{"formula": "tetragonal Sc₅PtAu₄", "sg": "P4/mmm", "case": "(101) surface plane, 9.9 Å thick film", "xc": "HSE", "electronic density of states near the Fermi level (within about 0.2 eV) [states/eV per atom]": 0.412}
{"formula": "hexagonal TiMo₃N₄", "sg": "P6₃/mmc", "xc": "r2SCAN+D3(BJ)", "electronic density of states near the Fermi level (within about 0.4 eV) [states/eV per atom]": 0.440}
{"formula": "rhombohedral CsLaTe₂", "sg": "R3̄m", "case": "(112̄0) surface plane, 4.7 Å thick film", "xc": "r²SCAN", "IP [eV]": 4.99}
{"formula": "VCuAu", "sg": "Ama2", "xc": "GGA-PBEsol", "remark": "doubtful", "ΔE_mix vs. Cmcm VAu₂ and Cmcm VCu₂ [meV/atom]": -22.60}
{"formula": "Cd2HgTe3", "sg": "Pmn21", "case": "(100) surface, 4.6 Å film", "xc": "GAM", "IP [eV]": 5.16}
{"formula": "tetragonal Ba₂SrSnO", "sg": "P4/mmm", "xc": "r²SCAN", "mass density [g/cc]": 5.319, "mean nearest-neighbor separation [Å]": 2.895, "c-axis lattice parameter [Å]": 5.264, "average distance between Sr and its 2 nearest neighbours [Å]": 2.632}
{"formula": "BaFeRhP2", "sg": "I-4m2", "case": "(100) surface, 3.8 Å film", "xc": "r²SCAN", "mean nearest-neighbor separation [Å]": 2.433, "distance between the top and bottom atomic planes of the slab [Å]": 3.315, "minimum nearest-neighbour distance [Å]": 2.228}
{"formula": "ZrTiSi", "sg": "I4/mmm", "case": "(001) surface, 7.3 Å film", "xc": "HSE", "electronic density of states near the Fermi level (within about 0.2 eV) [states/eV per atom]": 0.724}
{"formula": "Pt2Pd5", "sg": "C2/m", "case": "(001) surface, 6.1 Å film", "xc": "EAM (force field)", "E_surf [J m-2]": 1.79}
{"formula": "auricupride (AuCu₃)", "case": "Al at the Cu position (Al(Cu)), 1/24 substitution", "xc": "MS-B86bl", "remark": "doubtful", "electronic density of states near the Fermi level (within about 0.4 eV) [states/eV per atom]": 0.304}
{"formula": "hexagonal AgIn", "sg": "P6/mmm", "case": "neutral vacant In site (Va(In)) (site 1 of 2), 36-atom supercell", "xc": "GGA-PBEsol", "electronic density of states near the Fermi level (within about 0.4 eV) [states/eV per atom]": 0.342}
{"formula": "tetragonal RuPt₂CuAl₂", "sg": "P4̄m2", "case": "neutral vacant Al site (Va(Al)) (site 2 of 2), 24-atom supercell", "xc": "r²SCAN", "average outward breathing displacement of the defect's nearest neighbours [Å]": 0.022, "displacement d_max of the most displaced host atom [Å]": 0.238}
{"formula": "trigonal In₄NP₃", "sg": "P3m1", "case": "neutral vacant P site (Va(P)) (site 3 of 3), relative to the pure elements, supercell of 32 atoms", "xc": "PBEsol+D3(BJ)", "remark": "doubtful: it includes the strain energy of another functional's geometry", "ΔEf [eV]": 2.14}
{"formula": "tetragonal IrNiCu₄", "sg": "P4/mmm", "case": "(110) surface plane, 9.2 Å thick film", "xc": "GGA-PBEsol", "workfunction [eV]": 5.11}
{"formula": "hexagonal dihafnium selenide", "sg": "P6₃/mmc", "case": "(0001) surface plane, 12.2 Å thick film", "xc": "r2SCAN+SOC", "workfunction [eV]": 4.17}
{"formula": "trigonal chromium selenide bromide", "sg": "P3m1", "case": "ultrathin sheet, 3-layer slab", "xc": "rMS-RPBEl", "remark": "doubtful", "electron affinity χ [eV]": 3.88}